Calculated properties

Task: estimate the r²SCAN+rVV10 result for MeOH adsorbed on Si(100)-(2×1), with one Br on each dimer atom (coverage 0.85 per nm², intact).
Answer: shortest adsorbate-surface H(ads)···Br(surf) contact (non-bonded) 2.86 Å, maximum adsorption-induced C–H bond length change 0.008 Å, maximum adsorption-induced O–H bond length change 0.003 Å and maximum adsorption-induced C–O bond length change 0.000 Å